Crystal & Symmetry & Case & Method & Remark & Result \\
\hline
LaZr2F11 & Ibam & holes & r2SCAN with spin–orbit coupling & The holes are so heavy that they may hop rather than move in bands, which the calculation assumes & maximum PF/τ at 300 K 5.5 ×10¹⁰ W/(m K² s); maximum PF/τ at 600 K 7.1 ×10¹⁰ W/(m K² s); maximum PF/τ at 900 K 7.3 ×10¹⁰ W/(m K² s) \\
Rb5LiNiSi2O8 & C2/c & - & r2SCAN+U & - & 1D u_rms(Rb) at 0 K 0.054 Å; 1D u_rms(Li) at 0 K 0.080 Å; 1D u_rms(Ni) at 0 K 0.044 Å; 1D u_rms(Si) at 0 K 0.046 Å; 1D u_rms(O) at 0 K 0.064 Å \\
α-LiNbWO6 & - & - & r2SCAN & signs depend on the cell's orientation & piezoelectric stress constant (e14) -2.09 C m⁻²; piezoelectric stress constant (e36) -0.16 C m⁻² \\
Pb2PdCl6 & P21/c & holes & HSE06 with spin–orbit coupling & - & thermoelectric power (TEP) at 300 K with doping of 1e+18 per cubic centimetre 650 μV K⁻¹; thermoelectric power (TEP) at 300 K with doping of 1e+19 per cubic centimetre 452 μV K⁻¹; thermoelectric power (TEP) at 300 K with doping of 1e+20 per cubic centimetre 256 μV K⁻¹; thermoelectric power (TEP) at 300 K with doping of 1e+21 per cubic centimetre 82 μV K⁻¹ \\